DFT results

When an erbium-for-gallium substitution in ordered Ga₀.₁₂₅Al₀.₈₇₅N (Cm) (chemically ordered alloy) is calculated with r²SCAN, the Bader charge of the Er atom (defect charge 0) is 1.89 e.

When an erbium-for-gallium substitution in ZnInGaO₄ (R3m) is calculated with r²SCAN, the Bader charge of the Er atom (defect charge 0) is 2.14 e.

We ran r²SCAN on an erbium-for-gallium substitution in CuAu-ordered Ga₀.₅Al₀.₅As (chemically ordered alloy) and found that its Bader charge of the Er atom (defect charge 0) is 1.71 e.

We ran r²SCAN on Er on Hf's site in HfO2 (P42/nmc) and found that its Bader charge of the Er atom (defect charge -1) is 2.22 e.

We ran r²SCAN on an erbium-for-hafnium substitution in ordered Hf₀.₅Zr₀.₅O₂ (Cmmm) and found that its Bader charge of the Er atom (defect charge -1) is 2.22 e.

When an erbium-for-silicon substitution in 4H-SiC (P6₃mc) (Wyckoff 2a site, 4-fold coordinated by C, mean neighbour distance 1.88 Å) is calculated with r²SCAN, the Bader charge of the Er atom (defect charge +1) is 1.77 e, the Bader charge of the Er atom (defect charge 0) is 1.74 e and the Bader charge of the Er atom (defect charge -1) is 1.73 e.

When an erbium-for-tungsten substitution in 2H-WSe₂ is calculated with r2SCAN+rVV10 (remark: this charge state isn't settled), the Bader charge of the Er atom (defect charge 0) is 1.62 e and the Bader charge of the Er atom (defect charge -1) is 1.60 e.

When an erbium-for-indium substitution in InAs is calculated with r2SCAN+rVV10, the Bader charge of the Er atom (defect charge 0) is 1.72 e.